Calculated properties

[transition-state theory on r2SCAN+rVV10] low-cristobalite SiO2(101) with 4.9 single silanol groups per square nanometre, reaction O-H* + ReF6 → O-ReF5* + HF (first ligand exchange), in-plane supercell area 1.63 nm² (remark: this method missed its lab check on barriers): log10 of the rate of crossing the barrier in s⁻¹ (from the gas at 1 Torr, per free site, 100 °C) = -2.5, log10 of the rate of crossing the barrier in s⁻¹ (from the gas at 1 Torr, per free site, 200 °C) = -2.1, log10 of the rate of crossing the barrier in s⁻¹ (from the gas at 1 Torr, per free site, 300 °C) = -1.7, log10 of the rate of crossing the barrier in s⁻¹ (from the gas at 1 Torr, per free site, 400 °C) = -1.5, log10 of the rate constant of crossing the barrier in s⁻¹ (from the adsorbed state, 100 °C) = 4.1, log10 of the rate constant of crossing the barrier in s⁻¹ (from the adsorbed state, 200 °C) = 5.5
[DD-PBE0] interstitial H at the (011) twin boundary in monoclinic HfO2, charge state -1, one solute atom per 1.13 nm² (remark: not checked against measurements; no finite-size charge correction; the two grains differ in potential): segregation energy from an interstitial site in bulk HfO2 (negative if bound) (most stable site) = -0.79 eV
[r2SCAN on r2SCAN+rVV10 geometries] bare Cu2O(111), Si atom (bonded to N and 3 C) of intact adsorbed SiMe3(NMe2), coverage 0.81 per nm² (remark: another termination may be more stable; the surface is metastable, as it has a lower form): Bader charge of Si (ground state) = 2.83 e, Bader charge of Si (with the core hole, counting its charge) = 2.04 e, adsorbate's gain of Bader electrons with the core hole (which overstates the charge transfer) = 0.16
[RPBE] Mg diffusion along the coincidence interface between Cu (111) and Ti (0001), 4:3 surface unit cells, twist angle 30°, in-plane strain in Ti of -0.6% and -0.6% (remark: the same calculation in r2SCAN missed its lab check; an idealized interface): migration barrier of the pair of substitutional Mg and a vacancy on Cu sites (along [-101]) = 0.85 eV, migration barrier of the pair of substitutional Mg and a vacancy on Cu sites (along [1-21]) = 0.85 eV
[r2SCAN-D4/SMD//B3LYP-D4] aqueous oxidation of the Si-Si bond of Si(OH)3-SiH2BH3⁻ (a cluster model of boron-doped silicon) by peracetic acid, multistep oxidation in 1 M etchant with 3 extra explicit solvent waters (remark: this method missed its lab check; the change with temperature is unreliable): log10 of the Eyring rate per bond in s⁻¹ (80 °C, 1 mol/L of etchant) = -0.6
[r2SCAN+rVV10] Sn(NMe2)4 adsorbed on θ-TaN(0001), with a full layer of NH in the places of the next N, 1.12 intact molecules per nm² (remark: an idealized termination): shortest hydrogen bond (N-H···N, from the surface's H to the acceptor) = 2.36 Å, largest change in Sn-N bond length on adsorption = 0.021 Å
[RPBE//rev-vdW-DF2] decomposition of surface-bound RhCl(PF3)2 to surface-bound Rh(PF3)2 and Cl on Rh(111) with 23.5 coadsorbed B atoms per nm², slab cell with a surface area of 1.57 nm² (remark: the surface itself rearranges; a bond is so stretched that an adsorbate may be little more than its pieces; the layer rearranges into a higher form than its reference, and a lower one may exist; it may split as it lands; the layer has a lower arrangement that the search missed; the search may have missed a lower arrangement of the layer; no saddle, and the path may rise further): energy of the proposed path's top above the adsorbed reactant = 0.21 eV
[DFT (r2SCAN)] amorphous oxide with a metal composition of In:Ga:Zn = 1:4:1, O atom (bonded to 3 Ga; to 1 In and 3 Ga without the defect; 3.97 Å from the defect) at an O vacancy holding one H (charge -1; as H on metal; the missing O was bonded to 1 In, 1 Ga and 1 Zn; nearest metals Ga at 1.5 Å, In at 1.8 Å, Zn at 2.3 Å, In at 3.4 Å and Ga at 3.6 Å) (remark: not checked against measurements; a learned potential made the glass; metals trap two of the electrons, and in HSE06 such forms are almost never as stable as charge +1; without the cell's charged background, about 0.2 eV higher per unit of positive charge; with the core hole its sign may differ): initial-state O 1s binding-energy shift (relative to its element's mean in the defect-free film) = 0.28 eV, initial-state O 1s binding-energy shift (relative to the same atom without the defect) = -0.40 eV
[RPBE] isolated Mg adatom on Re(0001) at an A step (square microfacet) (remark: the same calculation in r2SCAN+rVV10 missed its lab check on barriers): hopping barrier on the upper terrace = 0.070 eV, hopping barrier along the step's foot = 0.257 eV, barrier for descending the step by a hop, from its upper edge = 0.390 eV, Ehrlich-Schwoebel barrier by a hop (descent saddle less terrace saddle) = 0.332 eV
[PBE0-D3(BJ)/SMD//B3LYP-D4] Si(SiH3)2F-H + H2O2 + NH3 reaction in water oxidizing the Si-H bond (silicon cluster model), stepwise oxidation mechanism, with 3 additional explicit waters, etchant as a preformed complex at 1 M (remark: this method missed its lab check): Gibbs energy of the reactant complex relative to the separated reactants (25 °C) = 26.7 kJ/mol, Gibbs energy of the intermediate relative to the separated reactants (adduct, 25 °C) = 5.8 kJ/mol, Gibbs energy of the second transition state relative to the separated reactants (H-O forms, Si-H breaks and O-O breaks, 25 °C) = 51.2 kJ/mol, Gibbs energy of the product complex relative to the separated reactants (25 °C) = -422.3 kJ/mol
[HISS] beta-Ga2O3 (space group C2/m), Sr on Ga's site, on the Ga site with 6 O neighbours at a mean 2.00 Å, net spin 1 μB at charge 0 and 0 μB at charge -1 (remark: the same atoms are lower as another defect): mass-weighted displacement ΔQ between the charge states (0/-1) = 2.90 amu^½ Å, largest displacement of an atom between the charge states (0/-1) = 0.23 Å
[ωB97X-D3(BJ)] intermediate in the gas-phase ligand-exchange reaction NiCl2 + Ga(CH3)3 → Ni(CH3)Cl + Ga(CH3)2Cl, triplet, both the breaking and the forming bonds present: entropy at 298 K and 1 bar relative to the separated reactants = -149.0 J/(mol K), Ni-Ga distance (additional bond between the two reactants) = 2.61 Å, Ni-Ga Mayer bond order (additional bond between the two reactants) = 0.15, total Hirshfeld charge on the first reactant's atoms = -0.11 e, net spin population on the first reactant's atoms = 1.87